Li<sub>7</sub>N<sub>2</sub>Cl (R-3m, rhombohedral) by r2SCAN -> mean atomic volume 12 Å³ per atom